Computed values

Crystal; Case; Theory; Remark; ΔBE(Sb 3d) vs. defect-free bulk [eV]
gallium antimonide; (Te_Sb–Ga_Sb) defect complex, charge -1, atom: Sb with 4 Ga at 2.64 to 2.69 Å, 4.3 Å from the defect; PBEsol ΔSCF on r²SCAN geometries; "such values missed their lab check, which had only other elements; one k-point can split like atoms by about 0.3 eV"; -0.28